Simulation summary

CH3CH2I(ads) → CH3CHI(ads) + H(ads) on Rh(111) at a Cl precoverage of 6.0 nm⁻², supercell area of 1.01 nm²
functional: r2SCAN+rVV10//rev-vdW-DF2
remark: the same calculation in rev-vdW-DF2 missed its lab check on clean surfaces' barriers; any barrier to entering the layer is left out; the slab's lower magnetic state isn't used
energy of the transition state relative to the gas-phase reactant: -0.26 eV

elementary step N2H4* ⟶ NH2NH* + H* on a Ru(0001) surface precovered with hexafluoroacetylacetonate at 1.3 nm⁻², 1.59 nm² cell, hfac: hexafluoroacetylacetonate
functional: rev-vdW-DF2
remark: this method missed its lab check on clean surfaces' barriers; any barrier to entering the layer is left out
energy of the transition state relative to the gas-phase reactant: -1.29 eV

the reaction MoH2(EtCp)2* → MoH(EtCp)2* + H* on Mo(110) precovered with 9.1 H per nm², 1.75 nm² cell
functional: optB88-vdW//rev-vdW-DF2
remark: the same calculation in rev-vdW-DF2 missed its lab check on clean surfaces' barriers
energy of the transition state relative to the gas-phase reactant: -3.94 eV
energy of the transition state less that on the clean surface, both relative to the gas: 0.48 eV

IrCl(CO)3(ads) → IrCl(CO)2(ads) + CO(ads) on Al-covered Ir(111), initial Al coverage 11.6 atoms nm⁻², supercell area of 1.03 nm²
functional: r2SCAN+rVV10//rev-vdW-DF2
remark: the same calculation in rev-vdW-DF2 missed its lab check on clean surfaces' barriers; the search may have missed a lower arrangement of the layer; the path may rise further; only an estimate, as no saddle converged; further bonds break past the saddle
energy of the transition state relative to the gas-phase reactant: -0.07 eV